Calculated properties

At the r²SCAN level, a Sr<sub>2</sub>Pt<sub>10</sub>H(110) slab (space group Cmm2) (slab: large) shows an O adsorption energy (r2SCAN) of -0.37 eV.
According to r²SCAN, the (112) surface of YAgBi2 (space group P4/nmm) (slab: large) has an O adsorption energy (r2SCAN) of -0.64 eV.